DFT results

According to r2SCAN+U, CeNi(BO3)2 (R-3) has a mean Bader basin volume V_Bader of Ce of 15.5 Å3, a mean Bader basin volume V_Bader of Ni of 8.8 Å3, a mean Bader basin volume V_Bader of B of 1.6 Å3 and a mean Bader basin volume V_Bader of O of 13.1 Å3.

At the r2SCAN+U level, NaMo2(PO4)3 (C2) shows a mean Bader basin volume V_Bader of Na of 9.4 Å3, a mean Bader basin volume V_Bader of Mo of 10.5 Å3, a mean Bader basin volume V_Bader of P of 2.8 Å3 and a mean Bader basin volume V_Bader of O of 16.4 Å3.

At the r2SCAN+rVV10 level, K2MnGeTe4 (I-42m) shows a mean Bader basin volume V_Bader of K of 21.2 Å3, a mean Bader basin volume V_Bader of Mn of 16.8 Å3, a mean Bader basin volume V_Bader of Ge of 19.6 Å3 and a mean Bader basin volume V_Bader of Te of 44.3 Å3.

At the r2SCAN meta-GGA level, K2SeF6 (P-3m1) shows a mean Bader basin volume V_Bader of K of 18.6 Å3, a mean Bader basin volume V_Bader of Se of 9.5 Å3 and a mean Bader basin volume V_Bader of F of 14.6 Å3.

At the r2SCAN+rVV10 level, C14H12BrN5O2 (P-1) shows a mean Bader basin volume V_Bader of C of 8.7 Å3, a mean Bader basin volume V_Bader of H of 4.6 Å3, a mean Bader basin volume V_Bader of O of 17.5 Å3, a mean Bader basin volume V_Bader of N of 16.2 Å3 and a mean Bader basin volume V_Bader of Br of 42.5 Å3.

According to r2SCAN meta-GGA, Rb3NaCd2F9 (P-3m1) has a mean Bader basin volume V_Bader of Rb of 25.1 Å3, a mean Bader basin volume V_Bader of Na of 7.5 Å3, a mean Bader basin volume V_Bader of Cd of 12.9 Å3 and a mean Bader basin volume V_Bader of F of 15.6 Å3.

At the r2SCAN meta-GGA level, Mg2Ir12P7 (P-6) shows a mean Bader basin volume V_Bader of Mg of 5.7 Å3, a mean Bader basin volume V_Bader of Ir of 17.2 Å3 and a mean Bader basin volume V_Bader of P of 12.2 Å3.

According to r2SCAN meta-GGA, CaLaS2 (P4/mmm) has a mean Bader basin volume V_Bader of Ca of 13.9 Å3, a mean Bader basin volume V_Bader of La of 22.1 Å3 and a mean Bader basin volume V_Bader of S of 31.0 Å3.

At the r2SCAN+rVV10 level, Fr2NaAcBr6 (Fm-3m) shows a mean Bader basin volume V_Bader of Fr of 48.1 Å3, a mean Bader basin volume V_Bader of Na of 8.8 Å3, a mean Bader basin volume V_Bader of Ac of 24.5 Å3 and a mean Bader basin volume V_Bader of Br of 44.0 Å3.

According to r2SCAN meta-GGA, CaY2Se3 (Immm) has a mean Bader basin volume V_Bader of Ca of 13.4 Å3, a mean Bader basin volume V_Bader of Y of 16.4 Å3 and a mean Bader basin volume V_Bader of Se of 33.4 Å3.

According to r2SCAN meta-GGA, Na4Np3TaN8 (R-3m) has a mean Bader basin volume V_Bader of Na of 8.7 Å3, a mean Bader basin volume V_Bader of Np of 16.2 Å3, a mean Bader basin volume V_Bader of Ta of 10.8 Å3 and a mean Bader basin volume V_Bader of N of 16.2 Å3.

At the r2SCAN meta-GGA level, Mg17CuZn11 (Cm) shows a mean Bader basin volume V_Bader of Mg of 7.7 Å3, a mean Bader basin volume V_Bader of Cu of 35.0 Å3 and a mean Bader basin volume V_Bader of Zn of 32.3 Å3.

According to r2SCAN meta-GGA, Sc5ZrZn6 (Cmmm) has a mean Bader basin volume V_Bader of Sc of 12.2 Å3, a mean Bader basin volume V_Bader of Zr of 17.9 Å3 and a mean Bader basin volume V_Bader of Zn of 23.7 Å3.

At the r2SCAN+rVV10 level, C14H10BrN3 (Cc) shows a mean Bader basin volume V_Bader of C of 10.4 Å3, a mean Bader basin volume V_Bader of H of 6.3 Å3, a mean Bader basin volume V_Bader of N of 16.1 Å3 and a mean Bader basin volume V_Bader of Br of 37.7 Å3.

According to r2SCAN+rVV10, Cs2HfTe3 (Cmcm) has a mean Bader basin volume V_Bader of Cs of 41.8 Å3, a mean Bader basin volume V_Bader of Hf of 16.7 Å3 and a mean Bader basin volume V_Bader of Te of 54.1 Å3.

According to r2SCAN meta-GGA, Sc2CoAl8 (P4/mmm) has a mean Bader basin volume V_Bader of Sc of 11.4 Å3, a mean Bader basin volume V_Bader of Co of 30.9 Å3 and a mean Bader basin volume V_Bader of Al of 15.8 Å3.